Calculated properties

Within r2SCAN on HSE06 geometries, H_i-N_O in bixbyite Y2O3 (+1 charge state, S = 1/2, symmetry close to C1) (remark: this charge is never the stable one) is found to have a net spin on all the H atoms of 0.04 electrons, a net spin on all the N atoms of 0.69 electrons, a net spin on all the O atoms of 0.25 electrons and a net spin on all the Y atoms of 0.02 electrons.